Calculated properties

We ran transition-state theory with Eckart tunneling on r²SCAN-D4//ωB97X-D3(BJ) on the gas-phase abstraction GeH4 + CF3 → GeH3 + CHF3 and found that its log10 of the rate constant in cm³ molecule⁻¹ s⁻¹ (100 °C, high-pressure limit) is -12.5, its log10 of the rate constant in cm³ molecule⁻¹ s⁻¹ (200 °C, high-pressure limit) is -12.4, its log10 of the rate constant in cm³ molecule⁻¹ s⁻¹ (300 °C, high-pressure limit) is -12.3 and its log10 of the rate constant in cm³ molecule⁻¹ s⁻¹ (400 °C, high-pressure limit) is -12.2.
When the homogeneous gas-phase protolytic reaction between VOCl3 and H2O2 producing VO(OOH)Cl2 and HCl is calculated with transition-state theory with Eckart tunneling on ωB97M-V//ωB97X-D3(BJ) (remark: this method missed its lab check on rates), the log10 of the rate constant in cm³ molecule⁻¹ s⁻¹ (100 °C, high-pressure limit) is -21.3, the log10 of the rate constant in cm³ molecule⁻¹ s⁻¹ (200 °C, high-pressure limit) is -19.8, the log10 of the rate constant in cm³ molecule⁻¹ s⁻¹ (300 °C, high-pressure limit) is -18.8 and the log10 of the rate constant in cm³ molecule⁻¹ s⁻¹ (400 °C, high-pressure limit) is -18.1.
We ran transition-state theory with Eckart tunneling on r²SCAN-D4//ωB97X-D3(BJ) on the gas-phase abstraction Hf(N(CH3)2)3Cp + CH3 → Hf(CH3NCH2)(N(CH3)2)2Cp + CH4 (remark: not checked against measurements) and found that its log10 of the rate constant in cm³ molecule⁻¹ s⁻¹ (100 °C, high-pressure limit) is -15.3, its log10 of the rate constant in cm³ molecule⁻¹ s⁻¹ (200 °C, high-pressure limit) is -15.0, its log10 of the rate constant in cm³ molecule⁻¹ s⁻¹ (300 °C, high-pressure limit) is -14.7 and its log10 of the rate constant in cm³ molecule⁻¹ s⁻¹ (400 °C, high-pressure limit) is -14.5.
When the gas-phase protolytic release of MeCpH from (MeCp)Rh(chd) by CH3SH, leaving Rh(CH3S)(chd) (MeCpH: 1-methylcyclopentadiene, chd: 1,3-cyclohexadiene) is calculated with transition-state theory with Eckart tunneling on ωB97M-V//ωB97X-D3(BJ) (remark: this method missed its lab check on rates; part of the path wasn't followed, so the barrier may be higher), the log10 of the rate constant in cm³ molecule⁻¹ s⁻¹ (100 °C, high-pressure limit) is -28.3, the log10 of the rate constant in cm³ molecule⁻¹ s⁻¹ (200 °C, high-pressure limit) is -25.5, the log10 of the rate constant in cm³ molecule⁻¹ s⁻¹ (300 °C, high-pressure limit) is -23.6 and the log10 of the rate constant in cm³ molecule⁻¹ s⁻¹ (400 °C, high-pressure limit) is -22.3.
When the gas-phase ligand transfer Hf(N(CH3)2)4 + SiH2I2 -> Hf(N(CH3)2)3I + SiH2IN(CH3)2 is calculated with transition-state theory with Eckart tunneling on ωB97M-V//ωB97X-D3(BJ) (remark: not checked against measurements; overstated, as the saddle lies below the reactants), the log10 of the rate constant in cm³ molecule⁻¹ s⁻¹ (100 °C, high-pressure limit) is -15.2, the log10 of the rate constant in cm³ molecule⁻¹ s⁻¹ (200 °C, high-pressure limit) is -15.6, the log10 of the rate constant in cm³ molecule⁻¹ s⁻¹ (300 °C, high-pressure limit) is -15.8 and the log10 of the rate constant in cm³ molecule⁻¹ s⁻¹ (400 °C, high-pressure limit) is -16.0.
When the gas-phase abstraction Cu(hfac)(vtms) + OH → Cu(Si(CH2)(CH3)2(CHCH2))(hfac) + H2O (hfac: hexafluoroacetylacetonate, vtms: vinyltrimethylsilane, SiC5H12) is calculated with transition-state theory with Eckart tunneling on PBE0-D3(BJ)//ωB97X-D3(BJ) (remark: not checked against measurements; overstated, as the saddle lies below the reactants), the log10 of the rate constant in cm³ molecule⁻¹ s⁻¹ (100 °C, high-pressure limit) is -9.5, the log10 of the rate constant in cm³ molecule⁻¹ s⁻¹ (200 °C, high-pressure limit) is -10.2, the log10 of the rate constant in cm³ molecule⁻¹ s⁻¹ (300 °C, high-pressure limit) is -10.8 and the log10 of the rate constant in cm³ molecule⁻¹ s⁻¹ (400 °C, high-pressure limit) is -11.2.
When the gas-phase silylation Rh(hfac)(CO)2 + SiHCl3 → Rh(SiCl3)(CO)2 + Hhfac (Hhfac: hexafluoroacetylacetone (enol), hfac: hexafluoroacetylacetonate) is calculated with transition-state theory with Eckart tunneling on r²SCAN-D4//ωB97X-D3(BJ) (remark: not checked against measurements), the log10 of the rate constant in cm³ molecule⁻¹ s⁻¹ (100 °C, high-pressure limit) is -26.5, the log10 of the rate constant in cm³ molecule⁻¹ s⁻¹ (200 °C, high-pressure limit) is -24.0, the log10 of the rate constant in cm³ molecule⁻¹ s⁻¹ (300 °C, high-pressure limit) is -22.4 and the log10 of the rate constant in cm³ molecule⁻¹ s⁻¹ (400 °C, high-pressure limit) is -21.2.
When gas-phase ligand exchange between MoO2Br2 and Ga(CH3)3 to form MoO2(CH3)Br and Ga(CH3)2Br is calculated with transition-state theory with Eckart tunneling on PBE0-D3(BJ)//ωB97X-D3(BJ) (remark: not checked against measurements; overstated, as the saddle lies below the reactants), the log10 of the rate constant in cm³ molecule⁻¹ s⁻¹ (100 °C, high-pressure limit) is -15.9, the log10 of the rate constant in cm³ molecule⁻¹ s⁻¹ (200 °C, high-pressure limit) is -15.8, the log10 of the rate constant in cm³ molecule⁻¹ s⁻¹ (300 °C, high-pressure limit) is -15.7 and the log10 of the rate constant in cm³ molecule⁻¹ s⁻¹ (400 °C, high-pressure limit) is -15.6.
When the gas-phase ligand exchange Mo(CH2CHCH2)Cp(CO)2 + BCl3 → MoCpCl(CO)2 + BCl2CH2CHCH2 is calculated with transition-state theory with Eckart tunneling on r²SCAN-D4//ωB97X-D3(BJ) (remark: not checked against measurements), the log10 of the rate constant in cm³ molecule⁻¹ s⁻¹ (100 °C, high-pressure limit) is -24.4, the log10 of the rate constant in cm³ molecule⁻¹ s⁻¹ (200 °C, high-pressure limit) is -22.5, the log10 of the rate constant in cm³ molecule⁻¹ s⁻¹ (300 °C, high-pressure limit) is -21.3 and the log10 of the rate constant in cm³ molecule⁻¹ s⁻¹ (400 °C, high-pressure limit) is -20.4.
When the homogeneous gas-phase protolytic reaction between Nb(OH)Cl4 and H2O producing Nb(OH)2Cl3 and HCl is calculated with transition-state theory with Eckart tunneling on PBE0-D3(BJ)//ωB97X-D3(BJ) (remark: the same calculation in ωB97M-V missed its lab check on rates), the log10 of the rate constant in cm³ molecule⁻¹ s⁻¹ (100 °C, high-pressure limit) is -14.8, the log10 of the rate constant in cm³ molecule⁻¹ s⁻¹ (200 °C, high-pressure limit) is -14.5, the log10 of the rate constant in cm³ molecule⁻¹ s⁻¹ (300 °C, high-pressure limit) is -14.3 and the log10 of the rate constant in cm³ molecule⁻¹ s⁻¹ (400 °C, high-pressure limit) is -14.2.
When the silyl-transfer reaction NbBr5 + SiH2Cl2 → Nb(SiHCl2)Br4 + HBr in the gas phase is calculated with transition-state theory with Eckart tunneling on r²SCAN-D4//ωB97X-D3(BJ) (remark: not checked against measurements), the log10 of the rate constant in cm³ molecule⁻¹ s⁻¹ (100 °C, high-pressure limit) is -31.9, the log10 of the rate constant in cm³ molecule⁻¹ s⁻¹ (200 °C, high-pressure limit) is -28.4, the log10 of the rate constant in cm³ molecule⁻¹ s⁻¹ (300 °C, high-pressure limit) is -26.0 and the log10 of the rate constant in cm³ molecule⁻¹ s⁻¹ (400 °C, high-pressure limit) is -24.4.
We ran transition-state theory with Eckart tunneling on r²SCAN-D4//ωB97X-D3(BJ) on the gas-phase abstraction Mo(PhMe)2 + OH → Mo(cyclo[C(CH2)CHCHCHCHCH])(PhMe) + H2O (remark: not checked against measurements; in ωB97M-V at 300 °C it's limited by collisions, so only an upper bound; overstated, as the saddle lies below the reactants) and found that its log10 of the rate constant in cm³ molecule⁻¹ s⁻¹ (100 °C, high-pressure limit) is -9.3, its log10 of the rate constant in cm³ molecule⁻¹ s⁻¹ (200 °C, high-pressure limit) is -9.2, its log10 of the rate constant in cm³ molecule⁻¹ s⁻¹ (300 °C, high-pressure limit) is -9.2 and its log10 of the rate constant in cm³ molecule⁻¹ s⁻¹ (400 °C, high-pressure limit) is -9.1.
We ran transition-state theory with Eckart tunneling on PBE0-D3(BJ)//ωB97X-D3(BJ) on the homogeneous gas-phase protolytic reaction between GeH2F2 and HF producing GeHF3 and H2 (remark: the same calculation in ωB97M-V missed its lab check on rates) and found that its log10 of the rate constant in cm³ molecule⁻¹ s⁻¹ (100 °C, high-pressure limit) is -30.6, its log10 of the rate constant in cm³ molecule⁻¹ s⁻¹ (200 °C, high-pressure limit) is -26.8, its log10 of the rate constant in cm³ molecule⁻¹ s⁻¹ (300 °C, high-pressure limit) is -24.3 and its log10 of the rate constant in cm³ molecule⁻¹ s⁻¹ (400 °C, high-pressure limit) is -22.5.
We ran transition-state theory with Eckart tunneling on r²SCAN-D4//ωB97X-D3(BJ) on the homogeneous gas-phase protolytic reaction between SiCl(CH3)3 and HBr producing SiBrCl(CH3)2 and CH4 (remark: the same calculation in ωB97M-V missed its lab check on rates) and found that its log10 of the rate constant in cm³ molecule⁻¹ s⁻¹ (100 °C, high-pressure limit) is -31.9, its log10 of the rate constant in cm³ molecule⁻¹ s⁻¹ (200 °C, high-pressure limit) is -28.0, its log10 of the rate constant in cm³ molecule⁻¹ s⁻¹ (300 °C, high-pressure limit) is -25.4 and its log10 of the rate constant in cm³ molecule⁻¹ s⁻¹ (400 °C, high-pressure limit) is -23.6.
We ran transition-state theory with Eckart tunneling on r²SCAN-D4//ωB97X-D3(BJ) on the gas-phase protolysis Ti(CH3)(NH2)Cp2 + NH3 → Ti(NH2)2Cp2 + CH4 (remark: the same calculation in ωB97M-V missed its lab check on rates) and found that its log10 of the rate constant in cm³ molecule⁻¹ s⁻¹ (100 °C, high-pressure limit) is -32.1, its log10 of the rate constant in cm³ molecule⁻¹ s⁻¹ (200 °C, high-pressure limit) is -28.1, its log10 of the rate constant in cm³ molecule⁻¹ s⁻¹ (300 °C, high-pressure limit) is -25.4 and its log10 of the rate constant in cm³ molecule⁻¹ s⁻¹ (400 °C, high-pressure limit) is -23.5.
We ran transition-state theory with Eckart tunneling on r²SCAN-D4//ωB97X-D3(BJ) on the gas-phase oxidative addition of HF to Rh(CH2CHCH2)(CO) to form RhH(CH2CHCH2)F(CO) (remark: the same calculation in ωB97M-V missed its lab check on rates; may be far slower at low pressure) and found that its log10 of the rate constant in cm³ molecule⁻¹ s⁻¹ (100 °C, high-pressure limit) is -14.0, its log10 of the rate constant in cm³ molecule⁻¹ s⁻¹ (200 °C, high-pressure limit) is -13.8, its log10 of the rate constant in cm³ molecule⁻¹ s⁻¹ (300 °C, high-pressure limit) is -13.6 and its log10 of the rate constant in cm³ molecule⁻¹ s⁻¹ (400 °C, high-pressure limit) is -13.5.
When the gas-phase protolysis Nb(NH2)Cl4 + NH3 → Nb(NH2)2Cl3 + HCl is calculated with transition-state theory with Eckart tunneling on PW6B95-D3(BJ)//ωB97X-D3(BJ) (remark: the same calculation in ωB97M-V missed its lab check on rates; a lower saddle may exist), the log10 of the rate constant in cm³ molecule⁻¹ s⁻¹ (100 °C, high-pressure limit) is -21.4, the log10 of the rate constant in cm³ molecule⁻¹ s⁻¹ (200 °C, high-pressure limit) is -19.7, the log10 of the rate constant in cm³ molecule⁻¹ s⁻¹ (300 °C, high-pressure limit) is -18.5 and the log10 of the rate constant in cm³ molecule⁻¹ s⁻¹ (400 °C, high-pressure limit) is -17.7.
We ran transition-state theory with Eckart tunneling on CCSD(T)//ωB97X-D3(BJ) on the gas-phase protolysis Al(CH3CH(CH3)O)(CH3)F + HF → Al(CH3CH(CH3)O)F2 + CH4 (remark: the same calculation in ωB97M-V missed its lab check on rates; overstated, as the saddle lies below the reactants) and found that its log10 of the rate constant in cm³ molecule⁻¹ s⁻¹ (100 °C, high-pressure limit) is -12.2, its log10 of the rate constant in cm³ molecule⁻¹ s⁻¹ (200 °C, high-pressure limit) is -12.4, its log10 of the rate constant in cm³ molecule⁻¹ s⁻¹ (300 °C, high-pressure limit) is -12.5 and its log10 of the rate constant in cm³ molecule⁻¹ s⁻¹ (400 °C, high-pressure limit) is -12.5.
When the silyl-transfer reaction GeH4 + SiH2Cl2 → GeH3SiHCl2 + H2 in the gas phase is calculated with transition-state theory with Eckart tunneling on CCSD(T)//ωB97X-D3(BJ) (remark: not checked against measurements; its basis overbinds saddles with such heavy atoms, so the barrier is probably too low), the log10 of the rate constant in cm³ molecule⁻¹ s⁻¹ (100 °C, high-pressure limit) is -50.7, the log10 of the rate constant in cm³ molecule⁻¹ s⁻¹ (200 °C, high-pressure limit) is -42.8, the log10 of the rate constant in cm³ molecule⁻¹ s⁻¹ (300 °C, high-pressure limit) is -37.5 and the log10 of the rate constant in cm³ molecule⁻¹ s⁻¹ (400 °C, high-pressure limit) is -33.8.
When the gas-phase ligand transfer Zr(N(CH3)2)4 + SiH2Cl2 -> Zr(N(CH3)2)3Cl + SiH2ClN(CH3)2 is calculated with transition-state theory with Eckart tunneling on ωB97M-V//ωB97X-D3(BJ) (remark: not checked against measurements; overstated, as the saddle lies below the reactants), the log10 of the rate constant in cm³ molecule⁻¹ s⁻¹ (100 °C, high-pressure limit) is -11.7, the log10 of the rate constant in cm³ molecule⁻¹ s⁻¹ (200 °C, high-pressure limit) is -12.7, the log10 of the rate constant in cm³ molecule⁻¹ s⁻¹ (300 °C, high-pressure limit) is -13.3 and the log10 of the rate constant in cm³ molecule⁻¹ s⁻¹ (400 °C, high-pressure limit) is -13.7.
We ran transition-state theory with Eckart tunneling on r²SCAN-D4//ωB97X-D3(BJ) on the gas-phase insertion TaH3Cp2 + SiCl2 → TaH2(SiHCl2)Cp2 (remark: the same calculation in ωB97M-V missed its lab check on rates; overstated, as the saddle lies below the reactants; may be far slower at low pressure) and found that its log10 of the rate constant in cm³ molecule⁻¹ s⁻¹ (100 °C, high-pressure limit) is -9.6, its log10 of the rate constant in cm³ molecule⁻¹ s⁻¹ (200 °C, high-pressure limit) is -9.6, its log10 of the rate constant in cm³ molecule⁻¹ s⁻¹ (300 °C, high-pressure limit) is -10.0 and its log10 of the rate constant in cm³ molecule⁻¹ s⁻¹ (400 °C, high-pressure limit) is -10.7.
We ran transition-state theory with Eckart tunneling on ωB97M-V//ωB97X-D3(BJ) on the gas-phase insertion TaH3Cp2 + SiHCl → TaH2(SiH2Cl)Cp2 (remark: this method missed its lab check on rates; in ωB97M-V at 300 °C it's limited by collisions, so only an upper bound; overstated, as the saddle lies below the reactants; may be far slower at low pressure) and found that its log10 of the rate constant in cm³ molecule⁻¹ s⁻¹ (100 °C, high-pressure limit) is -9.5, its log10 of the rate constant in cm³ molecule⁻¹ s⁻¹ (200 °C, high-pressure limit) is -9.5, its log10 of the rate constant in cm³ molecule⁻¹ s⁻¹ (300 °C, high-pressure limit) is -9.4 and its log10 of the rate constant in cm³ molecule⁻¹ s⁻¹ (400 °C, high-pressure limit) is -9.5.
We ran transition-state theory with Eckart tunneling on r²SCAN-D4//ωB97X-D3(BJ) on the gas-phase silylation Rh(CH2CHCH2)3 + Si2Cl6 → Rh(CH2CHCH2)2(SiCl3) + SiCl3CH2CHCH2 (remark: not checked against measurements; part of the path wasn't followed, so the barrier may be higher) and found that its log10 of the rate constant in cm³ molecule⁻¹ s⁻¹ (100 °C, high-pressure limit) is -35.7, its log10 of the rate constant in cm³ molecule⁻¹ s⁻¹ (200 °C, high-pressure limit) is -31.6, its log10 of the rate constant in cm³ molecule⁻¹ s⁻¹ (300 °C, high-pressure limit) is -29.0 and its log10 of the rate constant in cm³ molecule⁻¹ s⁻¹ (400 °C, high-pressure limit) is -27.1.
We ran transition-state theory with Eckart tunneling on PBE0-D3(BJ)//ωB97X-D3(BJ) on the gas-phase ligand exchange Ir(acac)(cod) + SiH(CH3)3 → IrH(cod) + Si(CH3)3(OC(CH3)(CHC(CH3)(O))) (acac: acetylacetonate, cod: 1,5-cyclooctadiene) (remark: not checked against measurements; one step's saddle wasn't found in DFT) and found that its log10 of the rate constant in cm³ molecule⁻¹ s⁻¹ (100 °C, high-pressure limit) is -30.2, its log10 of the rate constant in cm³ molecule⁻¹ s⁻¹ (200 °C, high-pressure limit) is -27.2, its log10 of the rate constant in cm³ molecule⁻¹ s⁻¹ (300 °C, high-pressure limit) is -25.2 and its log10 of the rate constant in cm³ molecule⁻¹ s⁻¹ (400 °C, high-pressure limit) is -23.8.